orthorhombic Cs2PtBr2Cl2 [Pmm2] | r2SCAN+rVV10 | electron density of states mass: 1.7 m_e | effective density of conduction states at 300 K: 5.4e+19 per cm³ | distance to the next conduction band: 2.82 eV | hole mass: 13 m_e | hole density of states mass: 13 m_e | effective density of valence states at 300 K: 1.1e+21 per cm³
BaCu3Ti4O12 [Im-3] | r2SCAN+U | electrons per atom (filled shells, O 2p): 5.0 | band centre from the valence band top (filled shells, O 2p): -2.59 eV
Y4MgIn3 [I4/mmm] | DFT (r2SCAN) | nearest neighbours (Y–In): 3.22 Å | nearest neighbours (Y–Mg): 3.26 Å
tetragonal MgFeRhO4 [P4122] | r2SCAN+U | bulk modulus: 181 GPa
LiCeSbO [P4/nmm] | DFT (r2SCAN) | quadrupole coupling size (Sb): 248 MHz | highest NQR line (Sb): 66.2 MHz | field gradient Vzz (O): -0.42 ×10²¹ V/m² | field gradient's asymmetry (O): 0.16 | quadrupole coupling size (O): 0.257 MHz | highest NQR line (O): 0.077 MHz
tetragonal ZnGa2S4 [P-42m] | hybrid DFT (HSE06) | calculated band gap: 3.2 eV
orthorhombic TaNi2Sb2 [Pnma] | r2SCAN+rVV10 | unscreened plasma energy of free electrons: 4.00 eV | least unscreened plasma energy over polarisations: 1.04 eV | lowest plasmon: 17.13 eV | sunlight absorbed by an opaque piece: 48 % | daylight through a 10 nm film: 21 % | width of hyperbolic range: 0.14 eV
orthorhombic Ca3La2Y2 [Cmmm] | DFT (r2SCAN) | field gradient Vzz (La): 5.57 ×10²¹ V/m² | field gradient's asymmetry (La): 0.07 | quadrupole coupling size (La): 27.7 MHz | highest NQR line (La): 5.94 MHz | field gradient Vzz (Y): -2.19 ×10²¹ V/m² | field gradient's asymmetry (Y): 0.05
hexagonal Ba2Ag2SbAs [P-6m2] | r2SCAN+rVV10 | electron mass (in the ab plane): 0.066 m_e | electron mass (along c): 0.43 m_e
MgCuAg [P4/nmm] | DFT (r2SCAN) | colour CIELAB (L*): 87 | colour CIELAB (a*): 8 | colour CIELAB (b*): 10 | colour CIELAB (C*): 13
cubic ZrMnRh2 [Fm-3m] | DFT (r2SCAN) | energy of formation: -0.8 eV per atom
trigonal AgMn2I6 [P-31m] | hybrid DFT (HSE06) | calculated band gap: 0.0 eV
hexagonal EuGaGe [P63/mmc] | DFT (r2SCAN) | energy of formation: -0.7 eV per atom
hexagonal Nb2BP [P63/mmc] | DFT (r2SCAN) | electrons per atom (filled shells, Nb 4d): 4.2 | band centre from the Fermi level (filled shells, Nb 4d): -3.12 eV | electrons per atom (filled shells, B 2p): 2.4 | band centre from the Fermi level (filled shells, B 2p): -2.95 eV | electrons per atom (filled shells, P 3p): 3.5 | band centre from the Fermi level (filled shells, P 3p): -3.81 eV
triclinic BaOs2F12 [P-1] | r2SCAN+rVV10 | sizes of spin moments (with spin-orbit coupling, Os): 1.29 μB
monoclinic ZrSnO4 [C2/c] | DFT (r2SCAN) | calculated least direct gap: 4.17 eV | calculated band gap with spin-orbit coupling: 4.04 eV